Simulation summary

When the aqueous-phase conversion of [SiF<sub>3</sub>(OH)<sub>2</sub>]⁻ to [SiF<sub>4</sub>(OH)]⁻ by HF with release of H<sub>2</sub>O is calculated with ωB97M-V/C-PCM//B3LYP-D4 with no outer waters (remark: not checked against measurements, and ωB97M-V/SMD's mean absolute error on binding constants is 8.1 log units), the log K at 25 °C is 6.6. We ran ωB97M-V/SMD//B3LYP-D4 with 12 explicit outer waters plus a DLPNO-CCSD(T) correction found without them on the aqueous equilibrium [VOCl(OH)(H2O)3]⁺ + Cl⁻ + H⁺ ⇌ [VOCl2(H2O)3]⁺ + H2O (remark: not checked against measurements, and ωB97M-V/SMD's mean absolute error on binding constants is 1.8 log units) and found that its log K at 25 °C is -3.5. When the aqueous ligand substitution [Ge(OH)<sub>4</sub>] + C<sub>3</sub>H<sub>6</sub>O<sub>3</sub> → [Ge(C<sub>3</sub>H<sub>4</sub>O<sub>3</sub>)(OH)<sub>2</sub>(H<sub>2</sub>O)] + H<sub>2</sub>O (ligand, in any protonation state: L-lactate) is calculated with ωB97M-V/SMD//B3LYP-D4 with 12 explicit outer waters (remark: not checked against measurements, and ωB97M-V/SMD's mean absolute error on binding constants is 1.8 log units), the log K at 25 °C is 5.3 and the standard free energy of reaction (ΔG°_r, 25 °C) is -30.2 kJ/mol. We ran PBE0-D3(BJ)/SMD//B3LYP-D4 with no outer waters on the aqueous equilibrium [TaO(OH)3(H2O)2] + CH2O2 ⇌ [Ta(CHO2)(OH)4(H2O)] + H2O (ligand, in any protonation state: formate) (remark: not checked against measurements, and ωB97M-V/SMD's mean absolute error on binding constants is 8.1 log units) and found that its log K at 25 °C is 5.5.